According to DFT-PBEsol, La$_{3}$As$_{2}$Bi (#164) has a volume of 31 Å³/atom.

At the rVV10 level, Cd$_{2}$Pb$_{4}$S$_{3}$Se$_{3}$ (#12) (remark: doubtful: it includes the strain energy of another functional's geometry) shows a formation enthalpy of -0.6 eV/atom.

At the GFN1-xTB (tight binding) level, AlInP$_{2}$ (#122) (+3% (001) biaxial strain, out-of-plane dimension fixed) shows a lowest Γ-point phonon frequency excluding acoustic modes (imaginary reported as negative) of 77.19 cm^-1.

At the DFT-r2SCAN level, Zn$_{2}$ZrMg (#123) shows a lowest Γ-point phonon frequency excluding acoustic modes (imaginary reported as negative) of 129.8 cm^-1.